First-principles data

Crystal	Symmetry	System	Theory	Remark	Result
Ga6PAs5 (100) surface	C2	11.9 Å slab	HSE06 hybrid DFT	-	mean NN distance 2.410 Å; vertical distance between the film's topmost and bottommost nuclei 10.45 Å; minimum distance between any two atoms 2.343 Å
V5Se4 (101) surface	I4/m	9.2 Å slab	r2SCAN meta-GGA	doubtful: the cells may differ in a second way, such as a distortion that only some of them made, so their differences needn't come from the stated change	mean NN distance 2.457 Å; vertical distance between the film's topmost and bottommost nuclei 8.557 Å
Ba2SrTaO6 (010) surface	C2/m	12.1 Å slab	r2SCAN meta-GGA	-	mean NN distance 2.160 Å; vertical distance between the film's topmost and bottommost nuclei 11.28 Å; minimum distance between any two atoms 1.885 Å
RhTeBr	C2/m	ultrathin sheet, 1 ML	HSE06+D3	-	mean NN distance 2.584 Å; thickness between the outermost atoms 2.934 Å; cell parameter a 3.705 Å; unit-cell edge length b 6.720 Å
Y3AlN (110) surface	Cmcm	13.6 Å slab	r2SCAN meta-GGA	-	mean NN distance 2.498 Å; vertical distance between the film's topmost and bottommost nuclei 12.67 Å; minimum distance between any two atoms 2.196 Å
Y2C	P-3m1	(11-20) surface, 8.9 Å film	r2SCAN meta-GGA	-	mean NN distance 2.335 Å; vertical distance between the film's topmost and bottommost nuclei 7.189 Å; minimum distance between any two atoms 2.282 Å
Pt2NiCuAl6 (11-20) surface	P3m1	4.1 Å slab	r2SCAN meta-GGA	-	mean NN distance 2.480 Å; vertical distance between the film's topmost and bottommost nuclei 2.184 Å; minimum distance between any two atoms 2.432 Å
YWN3 (100) surface	Ama2	3.7 Å slab	HSE06 hybrid DFT	-	mean NN distance 1.892 Å; vertical distance between the film's topmost and bottommost nuclei 2.339 Å; minimum distance between any two atoms 1.808 Å